formula & space group & case & theory & remark & result \\
\hline
monoclinic HfO2 & P2_1/c & Sc_Hf–Lu_Hf center, charge -1, spin 1/2, about C1 symmetry, nucleus: Hf with 7 O at 2.03 to 2.27 Å, 3.87 Å from the atom with the most spin & DD-PBE0 on HSE06 geometries & this charge is never the stable one & spin density integrated over the atom's Voronoi cell 0.000 electrons \\
c-Si & - & Sn_Si–Au_Si center, charge 0, spin 1/2, about Cs symmetry, nucleus: Si with 3 Si at 2.32 to 2.36 Å and 1 Au at 2.36 Å, 4.13 Å from the atom with the most spin & hybrid DFT (HSE06) & - & spin density integrated over the atom's Voronoi cell -0.004 electrons; site-projected net spin of s character (PAW sphere) -0.003 electrons; net p-electron spin within the atom's projector augmented-wave sphere -0.009 electrons; d-projected spin magnetization within the atom's PAW sphere 0.005 electrons \\
4H-SiC & - & complex formed by vanadium substituting for silicon and chlorine substituting for carbon, 4H polytype, charge -1, spin 3/2, on the hexagonal site of C and the hexagonal site of Si, about Cs symmetry, nucleus: V with 3 C at 1.99 to 2.00 Å and 1 Cl at 2.34 Å, part of the defect and with the most spin & r²SCAN on HSE06 geometries & - & spin density integrated over the atom's Voronoi cell 2.262 electrons \\
monoclinic ZrO2 & P21/c & Pd on Zr's site, charge -1, spin 1/2, about C1 symmetry, nucleus: Pd with 6 O at 1.97 to 2.25 Å, part of the defect and with the most spin & r²SCAN on HSE06 geometries & - & spin density integrated over the atom's Voronoi cell 0.648 electrons \\
tetragonal ZrSiO4 & I4_1/amd & Va_O–Va_O center, charge -3, spin 1/2, about C1 symmetry, nucleus: Si with 3 O at 1.70 to 1.73 Å, 2.75 Å from the atom with the most spin & r²SCAN on HSE06 geometries & - & spin density integrated over the atom's Voronoi cell 0.072 electrons \\
HfSiO4 & I41/amd & N on O's site next to N on O's site, charge +1, spin 1/2, about C1 symmetry, nucleus: Si with 3 O at 1.62 Å and 1 N at 1.76 Å, 2.56 Å from the atom with the most spin & DD-PBE0 on HSE06 geometries & a lower, rearranged state exists & spin density integrated over the atom's Voronoi cell 0.026 electrons \\
wurtzite AlN & P6_3mc & Va_N–Be_Al center, charge -1, spin 1/2, about Cs symmetry, nucleus: Al with 4 N at 1.86 to 1.91 Å, 5.86 Å from the atom with the most spin, mean of 2 alike & PBEsol on HSE06 geometries & - & spin density integrated over the atom's Voronoi cell 0.010 electrons \\
HfZrO4 & Pc & Co on Hf's site, polar orthorhombic phase, Hf and Zr in alternate (001) planes, charge +1, spin 1, about C1 symmetry, nucleus: Hf with 7 O at 2.01 to 2.55 Å, 4.09 Å from the atom with the most spin & r²SCAN on HSE06 geometries & a lower, rearranged state exists; the ground state is unsure & spin density integrated over the atom's Voronoi cell -0.007 electrons \\
zinc-blende GaAs & - & Va_As–Ga_As center, charge 0, spin 1/2, about C1 symmetry, nucleus: As with 4 Ga at 2.45 to 2.47 Å, 4.21 Å from the atom with the most spin & r²SCAN on HSE06 geometries & - & spin density integrated over the atom's Voronoi cell 0.024 electrons \\
cassiterite (SnO2) & - & Zn_Sn–Nb_Sn center, charge 0, spin 1/2, about Cs symmetry, nucleus: Nb with 6 O at 1.84 to 2.10 Å, part of the defect, 4.91 Å from the atom with the most spin & PBEsol on HSE06 geometries & - & spin density integrated over the atom's Voronoi cell -0.001 electrons \\
cubic C & Fd-3m & B_C–Al_C center, charge -1, spin 1/2, about C3v symmetry, nucleus: C with 4 C at 1.51 to 1.56 Å, 4.23 Å from the atom with the most spin, mean of 3 alike & r²SCAN on HSE06 geometries & - & spin density integrated over the atom's Voronoi cell 0.007 electrons \\
hexagonal La2O3 & P-3m1 & Si on La's site next to interstitial O, charge +2, spin 1/2, about Cs symmetry, nucleus: La with 7 O at 2.33 to 2.69 Å, 3.55 Å from the atom with the most spin & PBEsol on HSE06 geometries & - & spin density integrated over the atom's Voronoi cell 0.009 electrons \\
tetragonal SrTiO3 & - & Mo_Ti, charge -1, spin 3/2, about C4h symmetry, nucleus: Ti with 6 O at 1.88 to 1.99 Å, 3.9 Å from the atom with the most spin, mean of 6 alike & DD-PBE0 on HSE06 geometries & some of the distortion may be the host's own & spin density integrated over the atom's Voronoi cell 0.094 electrons \\
ZB InP & - & Ga_P, charge -1, spin 1/2, about C1 symmetry, nucleus: Ga with 4 In at 2.52 to 2.68 Å, part of the defect and with the most spin & PBEsol on HSE06 geometries & - & spin density integrated over the atom's Voronoi cell 0.255 electrons \\
diamond-cubic Ge & Fd-3m & Au_Ge, at the measured lattice, charge 0, spin 1/2, about Cs symmetry, nucleus: Ge with 4 Ge at 2.45 to 2.49 Å, 4.55 Å from the atom with the most spin, mean of 2 alike & PBEsol on HSE06 geometries & sensitive to the k-mesh & spin density integrated over the atom's Voronoi cell 0.014 electrons \\
rutile TiO2 & - & Ru_Ti, charge +1, spin 3/2, about D2h symmetry, nucleus: Ti with 6 O at 1.90 to 2.00 Å, 3.01 Å from the atom with the most spin, mean of 2 alike & DD-PBE0 on HSE06 geometries & - & spin density integrated over the atom's Voronoi cell 0.004 electrons \\
wurtzite ZnO & P6_3mc & In_Zn–Cu_Zn center, charge +1, spin 1/2, about C1 symmetry, nucleus: Zn with 4 O at 1.94 to 2.00 Å, 3.34 Å from the atom with the most spin & r²SCAN on HSE06 geometries & - & spin density integrated over the atom's Voronoi cell 0.000 electrons \\
sinoite (Si2N2O) & - & F_O–F_O center, charge -1, spin 1/2, about Cs symmetry, nucleus: Si with 3 N at 1.74 to 1.77 Å, 2.94 Å from the atom with the most spin, mean of 2 alike & hybrid DFT (HSE06) & this charge is never the stable one & spin density integrated over the atom's Voronoi cell 0.025 electrons; site-projected net spin of s character (PAW sphere) 0.001 electrons; net p-electron spin within the atom's projector augmented-wave sphere 0.001 electrons; d-projected spin magnetization within the atom's PAW sphere 0.002 electrons \\
β-Ga2O3 & C2/m & Ir on Ga's site, charge +1, spin 1/2, on the Ga site with 6 O at a mean 2.00 Å, about Cs symmetry, nucleus: Ir with 6 O at 1.95 to 2.04 Å, part of the defect and with the most spin & r²SCAN on HSE06 geometries & - & spin density integrated over the atom's Voronoi cell 0.659 electrons \\
α-GaN & - & Ca_Ga, charge +1, spin 1, about Cs symmetry, nucleus: Ga with 4 N at 1.94 to 1.95 Å, 4.68 Å from the atom with the most spin, mean of 2 alike & hybrid DFT (HSE06) & - & spin density integrated over the atom's Voronoi cell 0.003 electrons; net p-electron spin within the atom's projector augmented-wave sphere 0.004 electrons; d-projected spin magnetization within the atom's PAW sphere 0.002 electrons \\
rutile GeO2 & - & Ag_Ge, charge -1, spin 1, about D2h symmetry, nucleus: Ag with 6 O at 2.04 to 2.06 Å, part of the defect and with the most spin & hybrid DFT (HSE06) & - & spin density integrated over the atom's Voronoi cell 0.944 electrons; site-projected net spin of s character (PAW sphere) -0.008 electrons; net p-electron spin within the atom's projector augmented-wave sphere -0.011 electrons; d-projected spin magnetization within the atom's PAW sphere 0.979 electrons; f-projected spin magnetization within the atom's PAW sphere -0.001 electrons \\
cubic MgO & Fm-3m & Fe_Mg, charge +2, spin 2, about D4h symmetry, nucleus: Fe with 6 O at 1.90 to 2.09 Å, part of the defect and with the most spin & DD-PBE0 on HSE06 geometries & - & spin density integrated over the atom's Voronoi cell 3.761 electrons \\
cubic Y2O3 & Ia-3 & Al on Y's site next to Zr on Y's site, charge 0, spin 1/2, on the Y site with 6 O at a mean 2.28 Å and the Y site with 6 O at a mean 2.28 Å, about C1 symmetry, nucleus: Y with 6 O at 2.24 to 2.39 Å, 3.84 Å from the atom with the most spin & PBEsol on HSE06 geometries & - & spin density integrated over the atom's Voronoi cell 0.104 electrons \\
zinc-blende GaP & F-43m & Si on Ga's site next to a vacancy of P, charge -1, spin 1/2, about C1 symmetry, nucleus: Si with 3 P at 2.32 to 2.36 Å, part of the defect, 3.49 Å from the atom with the most spin & PBEsol on HSE06 geometries & a lower, rearranged state exists & spin density integrated over the atom's Voronoi cell 0.058 electrons \\
zinc-blende Si0.5Ge0.5 & - & Ni_Si, an ordered alloy, charge +1, spin 1/2, about C3v symmetry, nucleus: Si with 4 Ge at 2.40 to 2.41 Å, 3.91 Å from the atom with the most spin, mean of 3 alike & DD-PBE0 on HSE06 geometries & sensitive to the k-mesh & spin density integrated over the atom's Voronoi cell 0.022 electrons \\